Calculated properties

## theta-alumina, silicon-on-aluminum substitution (Si_Al), Al site surrounded by 4 O atoms averaging 1.77 Å away, m_tot(q = +1) = 0 μB, m_tot(q = 0) = 1 μB
HSE06 results
remark: one charge is never the lowest (negative U); from an extrapolated curve; such barriers missed their lab check, and real ones can be far lower
electron capture barrier Eb (classical, CCD, initial charge state q = +1): 0.43 eV
Marcus-theory energy barrier to electron capture, initial charge +1: 0.44 eV
Marcus-theory energy barrier to hole capture, initial charge 0: 1.60 eV

## ZB indium phosphide, copper-on-indium substitution (Cu_In), total spin moment of 2 μB in the 0 charge state and 1 μB in the -1 charge state
HISS results
remark: from an extrapolated curve; such barriers missed their lab check, and real ones can be far lower
hole capture barrier Eb (classical, CCD, initial charge state q = -1): 0.07 eV

## ZB gallium arsenide, selenium-on-arsenic substitution complexed with an arsenic vacancy (Se_As–V_As), total magnetic moment 1 μB for q = -1 and 0 μB for q = -2, metastable configuration at q = -1
HSE06 results
remark: one charge is never the lowest (negative U); the same atoms are lower as another defect; it has rearranged away from the named sites; from an extrapolated curve; such barriers missed their lab check, and real ones can be far lower
hole capture barrier Eb (classical, CCD, initial charge state q = -2): 0.70 eV

## alpha-quartz silica (P3_221, #154), fluorine-on-oxygen substitution complexed with an oxygen vacancy (F_O–V_O), total magnetic moment 1 μB for q = 0 and 0 μB for q = -1, metastable configuration at q = -1
DD-r2SCAN results
remark: such barriers missed their lab check, and real ones can be far lower
electron capture barrier Eb (classical, CCD, initial charge state q = 0): 0.17 eV
Marcus-theory energy barrier to electron capture, initial charge 0: 0.15 eV